We ran PBE on MoWTaP$_3$ (Cm, monoclinic) (under biaxial strain of -1% in the (100) plane) and found that its cell volume per atom is 15 Å^3/atom.

We ran WC on L10 PdPt (remark: doubtful) and found that its average DOS within approximately ±0.4 eV of the Fermi level is 1.574 states/eV per atom.